When interstitial O in a stack of monoclinic HfO2(010) between TiN(001) electrodes with 7.5 more O per nm² (in the electrode's outer plane at interface 1, 9.4×10¹³ per cm²) is calculated with DFT (PBEsol) (remark: one site in one model; the defect moves or rebonds away from this site; includes a wider rearrangement of the stack; not checked against measurements), the formation energy at the electrode's Fermi level (against O2 molecules) is -2.36 eV.